Simulation summary

Al3Cu3Pt (space group #160) by OFR2 -> calculated band-gap energy 0.00 eV
bismuth tribromide (BiBr3) (space group #14), +0.5% uniaxial strain along [010] by PBE0@PBE -> calculated band-gap energy 4.12 eV
GaP2Zr6 (space group #189) by MVS -> calculated band-gap energy 0.00 eV
brookite (titania), +2.25% shear strain between [010] and [001] by SCAN -> calculated band-gap energy 2.70 eV; vs measured: unstrained TiO2 (brookite, Pbca): band gap = 3.2 eV